Calculated properties

We ran HSE06 hybrid DFT on Cu on Bi's site in Aurivillius-phase SrBi2Ta2O9 (Cmc21) (remark: less sure for a partly filled d or f shell; a charge may not be stable; the host's gap is unsure; this method missed its lab check) and found that its E(3+/4+) - E_VBM is 0.49 eV, its E_CBM - E(3+/4+) is 3.27 eV, its E(0/3+) - E_VBM is 0.98 eV, its E_CBM - E(0/3+) is 2.77 eV, its E(−/0) - E_VBM is 1.12 eV and its E_CBM - E(−/0) is 2.64 eV.

When a complex of gallium on the indium site and hafnium on the indium site in cubic In2O3 (charge +1, on the In site with 6 O at 2.18 Å and the In site with 6 O at 2.13 to 2.23 Å, atom: Ga with 6 O at 2.03 to 2.13 Å, part of the defect) is calculated with r²SCAN ΔSCF (remark: such values missed their lab check, which had only other elements), the Ga 2p core-level binding energy shift relative to substitutional Ga on the In site in charge state 0 is 0.34 eV, the initial-state contribution to the Ga 2p core-level shift relative to substitutional Ga on the In site in charge state 0 is 0.34 eV and the Ga 2p XPS shift due to final-state effects (referenced to gallium substituting for indium in the 0 charge state) is 0.00 eV.

We ran GGA-PBEsol on a random distribution of Ni on the Cu sublattice of CuAl2 (I4/mcm) (24.8 per 100 lattice sites, or 74% of the Cu sites) and found that its typical nearest-neighbour Cu–Cu separation is 3.56 Å, its typical shortest Cu–Ni distance for each Cu atom is 2.37 Å, its typical shortest Cu–Al distance for each Cu atom is 2.52 Å, its typical nearest-neighbour Ni–Ni separation is 2.41 Å, its typical shortest Ni–Al distance for each Ni atom is 2.47 Å and its typical nearest-neighbour Al–Al separation is 2.74 Å.

When Co diffusion in Ir (bulk) is calculated with GGA-PBEsol (remark: the same calculation in r2SCAN missed its lab check), the relative energy of substitutional Co, referenced to the most stable Co state there is 0.00 eV and the relative stability of the Co_Ir–V_Ir pair (energy above the most stable Co state there) is 1.91 eV.

We ran rev-vdW-DF2 on the band of the Si-O stretch of OH bonded to Si (mixed with the bend of OH bonded to Si; motion of the slab's own bonds; the lower in wavenumber of 2 such; 2 modes per cell) at the reacting site before the step O-MoOCl3* + NH3 → O-MoOCl2(NH2)* + HCl (earlier: MoOCl4 binds at O-H and loses Cl as HCl) on (101) surface of α-cristobalite SiO2 with 4.9 Q³ silanols/nm² (1.6 nm² cell) (remark: not checked against measurements; less sure, as it couples to atoms that were held) and found that its infrared intensity per cell for polarization perpendicular to the surface is 59 km/mol.

We ran r²SCAN+rVV10 on the reaction In(SCH3)3* → In vacancy + In(SCH3)3(g) at a top In atom (originally bonded to 6 F) on InF3(01-12) (1.17 nm² cell) (remark: not checked against measurements; a state may be metastable) and found that its energy to desorb the etch product is 3.85 eV.

When the oxygen vacancy (V_O) close to the interface of indium-terminated InP(001) with Al2O3 (0.1 Å into the amorphous Al2O3 from interface 1, the upper cation-terminated (001) face of InP against Al2O3, at a site bonded to 1 Al + 2 In) is calculated with HSE06 hybrid DFT (remark: one site in one model; a metastable level; includes a wider rearrangement of the stack; not converged with the cell's size; this method missed its lab check), the thermodynamic charge transition level ε(+1/0) referenced to the InP valence band maximum is 0.22 eV, the thermodynamic transition level (+1/0), energy below the conduction band edge of InP is 1.10 eV, the trap energy E_T − E_V for the +1/0 transition, with respect to the a-Al2O3 valence band is 1.92 eV and the CTL (+1/0) depth below the a-Al2O3 CBM is 3.51 eV.

When Ca on Ga's site next to Mg on Ga's site in wurtzite GaN (P63mc) (charge 0, spin 1, about C1 symmetry, nucleus: Ga with 4 N at 1.93 to 1.95 Å, 5.38 Å from the atom with the most spin) is calculated with HSE06 hybrid DFT (remark: the isotropic part lacks core polarization), the Fermi contact term for ⁶⁹Ga is -50.2 MHz and the anisotropic part (A∥ − a_iso)/2 of the ⁶⁹Ga hyperfine interaction is 0.89 MHz.

We ran RPBE//r²SCAN+rVV10 on the etch step *RuO + *F → RuOF(g) (the Ru is an adatom, and takes F from the terrace) on Ru(10-10) at a terrace loading of 4.4 F/nm² (0.92 nm² cell) (remark: not checked against measurements; its electronic state is in doubt; r2SCAN+rVV10's magnetism here may be an artefact) and found that its surface reaction energy before product desorption is 0.10 eV and its reaction energy to the adsorbed product in its lowest form found is -0.58 eV.

When a complex of boron on the gallium site and a gallium antisite on the arsenic site in GaAs (charge -1, spin 1/2, about Cs symmetry, nucleus: As with 4 Ga at 2.45 to 2.51 Å, 3.95 Å from the atom with the most spin, mean of 2 alike) is calculated with DD-PBE0 on HSE06 geometries (remark: the isotropic part lacks core polarization), the ⁷⁵As isotropic hyperfine coupling constant a_iso is 88.8 MHz and the axial component T of the As-75 hyperfine tensor (A∥ = a_iso + 2T) is 26.5 MHz.

When an ordered monolayer of the phosphonic acid C11H26NO3P (R-PO(OH)2 → RPO3H* + ½ H2, R = 11-aminoundecyl) on bare Ag(111) (3.97 molecules per nm², 2 per cell) is calculated with BEEF-vdW on rev-vdW-DF2 geometries (remark: this kind of calculation missed its lab check; such changes were mostly too negative), the work function change upon coating is -0.87 eV.

When the reaction TaBr5* → TaBr4* + Br* on Si-terminated TaSi2(10-12) precovered with 3.9 N(CH3)2 per nm² (1.53 nm² cell) is calculated with r²SCAN+rVV10//rev-vdW-DF2 (remark: the same calculation in rev-vdW-DF2 missed its lab check on clean surfaces' barriers; the surface itself rearranges; it binds differently on the clean surface), the transition-state destabilization relative to the clean surface, both energies referenced to the gas (positive = less stable) is 1.63 eV.